La3Pd [Cmcm], neutral La_Pd center, 24-atom supercell by vdW-DF2 => electronic density of states near the Fermi level (within about 0.4 eV) 1.378 states/eV per atom